Relaxed structures from a DFT study of B on N's site at the perfect screw dislocation in BN (F-43m)

They can include metastable forms and reference structures, such as a clean host or a free molecule. Learned potentials proposed many of the starting structures, and made any amorphous part.

The defect in the dipole's cell (B289N287, charge -2), relaxed in r2SCAN:
576
Lattice="13.5706 -12.5353 1.2763 13.1723 12.5353 -1.2763 0 0 10.2107" pbc="T T T"
N 7.887 5.984 -0.607
B 9.382 6.491 -0.479
N 9.388 8.024 -0.455
N 10.882 3.88 -0.352
N 16.787 6.03 -0.355
B 18.266 6.561 -0.43
N 15.319 3.927 -0.273
B 12.359 4.415 -0.31
B 16.794 4.465 -0.327
N 12.353 5.977 -0.334
B 13.826 6.515 -0.309
N 13.82 8.079 -0.284
B 10.857 8.572 -0.339
B 15.287 8.619 -0.277
N 10.86 10.125 -0.251
N 13.872 1.818 -0.157
B 15.335 2.358 -0.192
N 15.27 10.186 -0.199
B 12.308 10.675 -0.17
B 9.506 0.194 0.009
B 13.911 0.248 -0.022
B 25.094 0.22 0.013
B 2.742 0.282 0.022
N 8.151 -0.384 0.245
B 7.048 0.388 0.242
N 2.709 1.849 0.167
B 4.157 2.397 0.249
N 11.043 -2.4 0.252
N 4.158 3.949 0.338
N 19.904 -2.388 0.428
N 9.573 -4.479 0.457
B 19.927 -3.909 0.491
B 8.083 -1.857 0.481
N 7.13 1.864 0.505
B 21.993 2.357 0.541
N 22.014 3.929 0.531
B 5.636 4.475 0.454
B 7.131 6.531 0.598
B 20.325 0.504 0.727
B 6.575 -3.895 0.768
N 6.572 -2.331 0.815
B 21.441 -1.937 0.779
N 20.47 2.019 0.819
B 8.651 2.331 0.792
N 8.643 3.888 0.764
B 19.011 4.493 0.827
N 10.13 5.958 0.847
N 19.009 6.048 0.805
N 5.088 -4.412 0.867
N 17.531 3.958 0.939
B 10.134 4.406 0.866
B 11.608 6.494 0.921
B 16.044 6.541 0.944
N 11.607 8.05 0.95
B 17.541 2.39 1.019
N 13.106 3.9 0.999
B 14.578 4.438 0.994
N 14.57 6.004 0.967
N 16.036 8.107 0.966
B 13.072 8.593 1.004
B 3.552 -1.808 1.083
N 11.661 1.793 1.079
N 16.073 1.847 1.107
B 13.123 2.333 1.079
N 13.064 10.155 1.084
B 14.513 10.702 1.121
B 21.519 -0.375 1.154
N 25.87 -0.294 1.246
N 18.971 -0.202 1.237
B 16.098 0.276 1.243
N 10.288 -0.32 1.342
N 14.654 -0.268 1.297
N 3.501 -0.235 1.252
B 11.716 0.221 1.265
B 22.967 0.235 1.313
B 0.552 0.251 1.292
B 4.922 0.324 1.331
B 14.7 -1.835 1.427
N 11.867 -10.734 1.48
B 13.313 -10.199 1.476
B 13.261 -3.939 1.548
N 13.244 -2.377 1.467
N 17.669 -2.335 1.53
B 10.297 -1.879 1.526
B 19.135 -1.76 1.507
N 4.907 1.878 1.523
N 13.301 -8.629 1.557
B 14.765 -8.093 1.56
N 14.76 -6.53 1.586
B 11.796 -6.032 1.635
B 16.233 -5.993 1.606
N 11.793 -4.473 1.605
N 16.222 -4.434 1.582
B 17.702 -3.897 1.616
N 22.835 1.839 1.637
B 10.323 -8.114 1.699
N 10.321 -6.551 1.714
N 8.835 -2.415 1.703
B 6.366 2.411 1.706
N 19.209 -6.516 1.752
B 8.827 -3.947 1.777
N 6.388 3.942 1.78
N 20.704 -4.465 1.866
B 21.253 4.455 1.892
N 7.889 5.984 1.948
B 7.329 -5.99 1.957
N 7.329 -4.433 1.962
B 7.887 4.437 1.95
B 22.214 -3.979 2.056
N 22.234 -2.483 2.135
B 19.762 2.437 2.111
N 19.75 3.987 2.072
B 9.384 6.489 2.078
B 18.267 6.56 2.127
N 9.39 8.025 2.105
B 4.338 -3.895 2.202
B 5.787 -1.792 2.249
N 9.429 1.776 2.229
N 10.883 3.879 2.201
B 12.36 4.414 2.244
B 16.794 4.464 2.227
N 12.353 5.976 2.22
N 16.787 6.03 2.2
B 13.827 6.515 2.244
B 10.86 8.569 2.215
N 4.32 -2.324 2.281
B 23.681 -1.888 2.3
N 18.278 1.886 2.302
B 10.899 2.313 2.281
N 15.32 3.927 2.281
N 13.821 8.078 2.27
B 15.287 8.618 2.276
N 10.864 10.122 2.301
B 18.286 0.319 2.449
N 13.874 1.819 2.398
B 15.337 2.36 2.362
N 15.271 10.186 2.354
B 12.312 10.672 2.385
N 1.31 -0.265 2.529
N 23.735 -0.317 2.508
N 5.698 -0.204 2.532
B 13.914 0.249 2.535
N 12.47 -0.293 2.583
N 16.851 -0.239 2.57
B 9.506 0.194 2.563
B 25.125 0.222 2.574
B 2.743 0.283 2.576
N 14.08 -10.712 2.709
B 15.527 -10.169 2.743
N 15.456 -2.352 2.746
B 12.499 -1.859 2.721
B 16.921 -1.806 2.731
N 2.71 1.851 2.72
B 11.1 -10.196 2.842
N 15.516 -8.605 2.825
N 14.008 -4.452 2.835
B 15.479 -3.914 2.825
N 11.044 -2.399 2.805
N 8.152 -0.384 2.799
B 7.048 0.389 2.796
B 4.158 2.398 2.802
N 11.091 -8.626 2.915
B 12.553 -8.108 2.868
B 16.983 -8.065 2.878
N 12.547 -6.545 2.89
N 16.981 -6.51 2.906
B 14.016 -6.013 2.862
B 11.049 -3.955 2.893
N 4.16 3.951 2.89
B 9.572 -6.028 3.037
B 18.463 -5.979 2.978
N 9.573 -4.478 3.011
N 18.457 -4.425 2.954
B 19.951 -3.9 3.047
N 19.958 -2.354 3
B 8.083 -1.857 3.035
B 22.04 2.329 3.032
B 5.638 4.477 3.007
N 7.13 1.864 3.058
N 22.014 3.906 3.079
N 8.083 -6.522 3.168
B 7.135 6.534 3.151
B 6.575 -3.895 3.322
B 21.469 -1.89 3.306
N 20.516 1.867 3.321
B 8.651 2.33 3.345
N 8.643 3.888 3.317
N 5.088 -4.412 3.422
N 6.572 -2.331 3.369
N 21.561 -0.408 3.435
B 10.135 4.405 3.42
B 19.015 4.482 3.379
N 10.13 5.959 3.4
N 19.011 6.04 3.361
B 20.431 0.377 3.453
N 17.534 3.953 3.494
B 14.579 4.438 3.547
N 14.57 6.003 3.521
B 11.608 6.494 3.475
B 16.045 6.54 3.497
N 11.608 8.049 3.503
N 16.037 8.106 3.52
B 3.553 -1.808 3.637
N 11.662 1.793 3.633
B 13.125 2.334 3.633
B 17.546 2.388 3.573
N 13.106 3.9 3.552
B 13.073 8.592 3.557
N 13.064 10.154 3.637
N 16.082 1.847 3.662
B 14.513 10.701 3.675
N 25.874 -0.295 3.806
N 3.501 -0.235 3.806
N 19.09 -0.215 3.816
B 11.717 0.221 3.818
B 22.906 0.179 3.793
B 16.117 0.277 3.801
N 10.288 -0.32 3.895
N 14.666 -0.267 3.851
B 0.555 0.251 3.851
B 4.922 0.324 3.885
N 11.88 -10.731 4.034
B 13.322 -10.195 4.03
N 13.248 -2.376 4.02
B 14.708 -1.833 3.98
N 13.306 -8.626 4.111
B 14.768 -8.09 4.113
N 14.763 -6.527 4.139
N 16.23 -4.43 4.134
B 13.263 -3.938 4.101
N 17.692 -2.33 4.086
B 10.297 -1.879 4.079
B 19.173 -1.793 4.103
N 4.907 1.879 4.076
B 10.327 -8.12 4.249
B 11.798 -6.033 4.188
B 16.237 -5.99 4.159
N 11.794 -4.473 4.158
B 17.712 -3.895 4.17
N 22.809 1.769 4.155
N 10.32 -6.556 4.267
N 19.213 -6.512 4.305
B 8.827 -3.948 4.33
N 8.835 -2.416 4.256
B 6.366 2.411 4.258
N 6.388 3.944 4.333
N 20.709 -4.455 4.42
B 21.258 4.433 4.439
B 7.329 -5.995 4.511
N 7.329 -4.436 4.516
B 7.887 4.438 4.503
N 7.888 5.987 4.499
B 22.208 -3.957 4.603
N 19.764 3.943 4.608
B 9.381 6.496 4.626
N 9.384 8.039 4.648
N 22.218 -2.427 4.669
B 19.758 2.392 4.678
B 18.268 6.555 4.678
B 4.338 -3.896 4.755
N 4.32 -2.325 4.834
B 5.787 -1.793 4.803
N 9.428 1.775 4.781
B 10.899 2.312 4.834
N 10.883 3.879 4.754
N 15.322 3.926 4.834
B 12.36 4.415 4.797
B 16.796 4.461 4.781
N 12.353 5.976 4.772
N 16.788 6.027 4.752
B 13.826 6.515 4.797
N 13.82 8.078 4.822
B 10.858 8.574 4.765
B 15.287 8.618 4.829
N 10.859 10.123 4.85
B 23.676 -1.887 4.852
N 18.29 1.868 4.856
B 15.34 2.358 4.916
N 15.27 10.185 4.907
B 12.306 10.672 4.936
N 23.671 -0.333 5.032
B 18.32 0.31 5.035
N 13.877 1.818 4.95
N 1.31 -0.266 5.084
N 12.472 -0.294 5.135
N 5.698 -0.204 5.085
N 16.876 -0.242 5.119
B 9.506 0.193 5.115
B 13.919 0.249 5.088
B 25.092 0.216 5.117
B 2.743 0.283 5.13
N 14.082 -10.713 5.264
B 15.528 -10.169 5.297
N 15.462 -2.351 5.297
B 12.5 -1.859 5.273
B 16.932 -1.81 5.288
B 7.048 0.388 5.348
N 2.709 1.85 5.274
B 11.096 -10.227 5.384
N 15.517 -8.605 5.379
B 12.549 -8.118 5.42
B 16.983 -8.065 5.431
N 12.543 -6.552 5.442
B 14.016 -6.016 5.415
N 14.009 -4.453 5.387
B 11.048 -3.958 5.446
B 15.482 -3.914 5.378
N 11.044 -2.401 5.358
N 8.151 -0.385 5.351
B 4.157 2.398 5.355
N 4.159 3.951 5.443
N 11.078 -8.649 5.466
N 16.982 -6.509 5.458
B 18.464 -5.979 5.532
N 18.46 -4.425 5.508
B 9.571 -6.035 5.59
N 9.572 -4.483 5.563
B 19.953 -3.9 5.606
N 19.95 -2.347 5.556
B 8.082 -1.858 5.588
N 7.13 1.864 5.61
B 22.017 2.315 5.61
N 22.012 3.89 5.631
B 5.637 4.476 5.56
N 8.082 -6.537 5.719
B 7.133 6.534 5.704
B 6.575 -3.898 5.874
N 6.572 -2.333 5.921
B 21.462 -1.864 5.886
N 20.51 1.859 5.899
B 8.651 2.331 5.897
N 8.643 3.889 5.869
B 19.018 4.464 5.933
N 10.128 5.962 5.949
N 19.014 6.029 5.906
N 5.088 -4.415 5.974
N 17.537 3.945 6.045
B 10.134 4.407 5.97
B 11.607 6.496 6.026
B 16.044 6.539 6.049
N 21.527 -0.392 6.102
B 17.55 2.379 6.139
N 13.106 3.9 6.104
B 14.578 4.437 6.1
N 14.57 6.003 6.073
N 11.605 8.052 6.054
N 16.036 8.106 6.072
B 13.071 8.593 6.109
B 3.552 -1.808 6.189
B 20.422 0.382 6.161
N 11.661 1.793 6.184
N 16.084 1.843 6.213
B 13.124 2.333 6.185
N 13.06 10.155 6.188
B 14.511 10.701 6.226
N 10.287 -0.321 6.447
N 14.668 -0.268 6.399
N 25.854 -0.298 6.35
N 3.501 -0.235 6.359
N 19.075 -0.22 6.394
B 0.544 0.249 6.4
B 11.716 0.22 6.369
B 22.876 0.187 6.379
B 4.922 0.323 6.438
B 16.124 0.273 6.357
B 14.707 -1.835 6.531
N 11.866 -10.744 6.582
B 13.315 -10.202 6.582
N 13.247 -2.377 6.57
N 17.687 -2.334 6.642
B 10.296 -1.881 6.63
N 4.906 1.878 6.629
N 13.3 -8.633 6.663
B 14.765 -8.094 6.666
N 14.76 -6.531 6.691
B 11.794 -6.039 6.741
B 16.235 -5.992 6.712
N 11.792 -4.477 6.71
N 16.227 -4.433 6.687
B 13.261 -3.941 6.652
B 17.709 -3.898 6.726
B 19.172 -1.8 6.681
N 22.807 1.761 6.71
B 10.322 -8.132 6.803
N 10.318 -6.564 6.819
N 8.834 -2.418 6.808
B 6.365 2.41 6.811
N 19.212 -6.513 6.857
B 8.826 -3.951 6.882
N 6.388 3.942 6.885
N 20.705 -4.455 6.97
B 21.25 4.431 6.999
B 7.329 -6.003 7.061
N 7.329 -4.441 7.066
B 7.886 4.438 7.055
N 7.887 5.985 7.05
B 22.206 -3.954 7.155
N 22.216 -2.434 7.218
N 19.758 3.948 7.165
B 9.38 6.495 7.177
B 18.267 6.556 7.226
N 9.384 8.032 7.198
B 4.338 -3.896 7.306
N 9.428 1.776 7.333
B 19.752 2.384 7.283
N 10.882 3.88 7.305
B 12.359 4.415 7.348
B 16.794 4.461 7.332
N 12.352 5.977 7.324
N 16.787 6.028 7.302
B 13.826 6.516 7.349
B 10.855 8.575 7.319
N 4.319 -2.325 7.386
B 23.67 -1.884 7.408
B 5.787 -1.793 7.354
N 18.284 1.864 7.42
B 10.898 2.313 7.385
N 15.32 3.926 7.384
N 13.819 8.079 7.374
B 15.286 8.618 7.381
N 10.855 10.125 7.406
N 13.873 1.818 7.5
B 15.337 2.357 7.468
N 15.27 10.185 7.459
B 12.303 10.674 7.489
N 1.305 -0.267 7.633
N 23.67 -0.337 7.588
N 5.698 -0.205 7.637
B 13.914 0.247 7.636
B 18.326 0.284 7.629
N 12.468 -0.295 7.684
N 16.859 -0.246 7.672
B 9.505 0.193 7.667
B 25.082 0.214 7.673
B 2.74 0.282 7.681
N 14.074 -10.717 7.816
B 15.524 -10.172 7.849
N 15.452 -2.356 7.848
B 12.498 -1.861 7.824
B 16.917 -1.815 7.842
N 2.707 1.848 7.825
B 11.082 -10.233 7.942
N 15.513 -8.608 7.931
N 14.004 -4.457 7.939
B 15.475 -3.919 7.93
N 11.042 -2.402 7.909
N 8.151 -0.385 7.903
B 7.048 0.388 7.901
B 4.156 2.397 7.907
N 11.073 -8.654 8.019
B 12.543 -8.123 7.974
B 16.981 -8.067 7.983
N 12.54 -6.555 7.995
N 16.979 -6.513 8.011
B 14.012 -6.02 7.967
B 11.046 -3.959 7.998
N 4.157 3.948 7.995
B 9.569 -6.038 8.142
B 18.461 -5.982 8.085
N 9.571 -4.484 8.115
N 18.454 -4.43 8.061
N 19.935 -2.349 8.098
B 8.082 -1.858 8.139
B 5.636 4.475 8.112
B 19.949 -3.899 8.158
N 7.13 1.863 8.163
B 21.964 2.322 8.217
N 22.007 3.901 8.191
N 8.081 -6.537 8.27
B 7.13 6.532 8.255
B 6.575 -3.898 8.425
B 21.462 -1.843 8.436
B 8.65 2.331 8.449
N 8.643 3.888 8.421
N 5.088 -4.415 8.523
N 6.572 -2.333 8.473
N 20.49 1.889 8.498
B 10.133 4.407 8.522
B 19.01 4.488 8.481
N 10.128 5.96 8.502
N 19.009 6.043 8.455
N 17.53 3.954 8.595
N 14.57 6.003 8.625
B 11.607 6.495 8.579
B 16.044 6.54 8.601
N 11.605 8.051 8.606
N 16.036 8.107 8.624
B 3.552 -1.808 8.741
N 21.541 -0.419 8.692
N 11.661 1.793 8.736
B 13.123 2.333 8.736
B 17.541 2.383 8.69
N 13.105 3.9 8.656
B 14.578 4.438 8.651
B 13.071 8.594 8.662
N 13.061 10.155 8.741
N 16.072 1.845 8.763
B 14.511 10.702 8.778
N 14.652 -0.269 8.947
N 19.002 -0.263 8.944
N 25.859 -0.298 8.901
N 3.5 -0.235 8.91
B 0.545 0.249 8.95
B 11.716 0.221 8.921
B 16.101 0.271 8.903
N 10.287 -0.321 8.999
B 22.847 0.165 8.956
B 4.921 0.323 8.989
N 11.857 -10.746 9.138
B 13.308 -10.204 9.136
N 13.242 -2.379 9.123
B 14.698 -1.837 9.082
N 13.296 -8.635 9.216
B 14.762 -8.096 9.218
N 14.757 -6.534 9.243
N 16.218 -4.44 9.239
B 13.259 -3.942 9.205
N 17.66 -2.351 9.191
B 10.296 -1.88 9.183
B 19.133 -1.806 9.212
B 20.414 0.322 9.2
N 4.906 1.878 9.181
B 11.793 -6.039 9.293
B 16.23 -5.997 9.265
N 11.79 -4.477 9.263
B 17.695 -3.906 9.277
N 22.79 1.777 9.293
B 10.316 -8.131 9.358
N 10.317 -6.562 9.372
N 19.208 -6.517 9.409
B 8.826 -3.949 9.434
N 8.835 -2.417 9.36
B 6.365 2.41 9.363
N 6.387 3.942 9.438
N 20.699 -4.462 9.52
B 7.328 -5.995 9.612
N 7.329 -4.436 9.618
B 7.886 4.437 9.607
B 21.247 4.455 9.551
B 22.207 -3.966 9.706
N 19.743 3.999 9.712
N 22.22 -2.465 9.779
B 19.75 2.456 9.791
B 4.338 -3.896 9.858
N 4.32 -2.325 9.938
B 5.787 -1.793 9.906
N 9.428 1.775 9.886
B 10.899 2.313 9.938
B 23.661 -1.882 9.969
N 18.265 1.882 9.96
B 18.262 0.283 10.148
N 1.308 -0.266 10.185
N 12.468 -0.294 10.239
N 23.695 -0.322 10.151
N 5.698 -0.204 10.189
N 16.812 -0.245 10.216
N 14.075 -10.716 10.367
B 15.523 -10.172 10.401
N 15.443 -2.358 10.401
B 12.497 -1.86 10.377
B 16.901 -1.813 10.387
B 11.073 -10.229 10.501
N 15.513 -8.609 10.483
B 12.543 -8.12 10.526
B 16.979 -8.069 10.536
N 12.54 -6.553 10.547
B 14.011 -6.019 10.52
N 14.003 -4.457 10.492
B 15.472 -3.919 10.482
N 11.073 -8.647 10.574
N 16.976 -6.516 10.563
B 18.456 -5.987 10.637
N 18.442 -4.442 10.612
B 11.047 -3.956 10.551
B 9.571 -6.029 10.694
N 8.082 -6.522 10.823
